First-principles data

Crystal; Case; Method; Remark; Result
H added to a threefold-coordinated Si atom (bonded to three C) near the 4H-SiC(0001)–Al2O3 interface; 0.9 Å into the 4H-SiC from interface 1, the Si face, (0001), of 4H-SiC against Al2O3; r²SCAN; "one site in one model; a lower structure may be missing; the same calculation in HSE06 missed its lab check"; reaction energy of defect passivation against molecular H2, with the Fermi level half the band gap above the 4H-SiC valence band edge (positive if endothermic, negative if exothermic) -1.59 eV
a C dangling bond (backed by three Si) with added H near the interface of SiO2 on the polar faces of 4H-SiC (model 2); 1.0 Å into the 4H-SiC from interface 2, the C face, (000-1), of 4H-SiC against SiO2; HISS; "one site in one model; a lower structure may be missing; the same calculation in HSE06 missed its lab check"; reaction energy of defect passivation against molecular H2, with the Fermi level half the band gap above the 4H-SiC valence band edge (positive if endothermic, negative if exothermic) -2.14 eV
V_O + H near the interface of a-SiO2 on a-InGaZnO4; 5.6 Å into the amorphous SiO2 from interface 1; r²SCAN; "one site in one model; the passivant doesn't stay bonded at the defect; an unsure charge correction; its depth differs with its charge; not checked against measurements"; energy change on passivation, atoms exchanged with H2 molecules, Fermi level at midgap of amorphous InGaZnO4 (negative if exothermic) -1.40 eV
V_O + H near the interface of a-HfO2 on a-InGaZnO4; 1.1 Å into the amorphous HfO2 from interface 1; r²SCAN; "one site in one model; a nearby site is lower; a lower state of another sort isn't counted; a lower structure may be missing; the passivant doesn't stay bonded at the defect; includes a wider rearrangement of the stack; not checked against measurements"; energy change on passivation, atoms exchanged with H2 molecules, Fermi level at midgap of amorphous InGaZnO4 (negative if exothermic) -3.67 eV
V_O–2H complex near the interface of a-Al2O3 on a-InGaZnO4; 2.5 Å into the amorphous InGaZnO4 from interface 2; r²SCAN; "one site in one model; a nearby site is lower; a lower state of another sort isn't counted; a lower structure may be missing; the passivant doesn't stay bonded at the defect; includes a wider rearrangement of the stack; an unsure charge correction; not checked against measurements"; energy change on passivation, atoms exchanged with H2 molecules, Fermi level at midgap of amorphous InGaZnO4 (negative if exothermic) -2.64 eV
N on Si's site with added H near the interface of pseudomorphic Si0.75Ge0.25 on Si(001); 3.7 Å into the Si from interface 1; HISS; "one site in one model; not checked against measurements"; passivation energy ΔE_pass w.r.t. molecular H2 at EF − E_VBM = Eg/2 in Si0.75Ge0.25 (< 0 if exothermic) -0.75 eV
a Si dangling bond (backed by two N and one O) with added H near the interface of Si2N2O on Si(001); 3.5 Å into the amorphous Si2N2O from interface 1; HISS; "one site in one model; a lower structure may be missing; not checked against measurements"; passivation energy E_pass vs. molecular H2 (EF = Ev + Eg/2 of Si, exothermic if negative) -1.90 eV
substitutional N at the O site with added H near the interface between amorphous Al2O3 and bixbyite In2O3(001); 7.2 Å into the bixbyite In2O3 from interface 1; HISS; "one site in one model; not checked against measurements"; passivation energy (negative if exothermic) referenced to molecular H2, for EF at mid-gap in bixbyite In2O3 -1.46 eV
near-interface Ti_Ga plus H in an a-Al2O3/a-InGa3Zn2O8 stack; 2.2 Å into the amorphous InGa3Zn2O8 from interface 1; r²SCAN; "one site in one model; not checked against measurements"; energy change on passivation, atoms exchanged with H2 molecules, Fermi level at midgap of amorphous InGa3Zn2O8 (negative if exothermic) -1.26 eV
an O dangling bond (backed by one Si) with added H near the interface of SiO2 on Si(001) (model 2); 3.8 Å into the amorphous SiO2 from interface 2; r²SCAN; "one site in one model; its depth differs with its charge; a lower structure may be missing; the same calculation in HSE06 missed its lab check"; passivation energy E_pass vs. molecular H2 (EF = Ev + Eg/2 of Si, exothermic if negative) -2.05 eV
V_O + H near the interface of a-Al2O3 on a-In3GaZn2O8; 0.6 Å into the amorphous In3GaZn2O8 from interface 2; HISS; "one site in one model; a lower structure may be missing; the passivant doesn't stay bonded at the defect; not checked against measurements"; energy change on passivation, atoms exchanged with H2 molecules, Fermi level at midgap of amorphous In3GaZn2O8 (negative if exothermic) -1.48 eV
near-interface Ge_Zn plus H in an a-Al2O3/a-InGaZn4O7 stack; 2.3 Å into the amorphous InGaZn4O7 from interface 1; r²SCAN; "one site in one model; its depth differs with its charge; not checked against measurements"; energy change on passivation, atoms exchanged with H2 molecules, Fermi level at midgap of amorphous InGaZn4O7 (negative if exothermic) -0.33 eV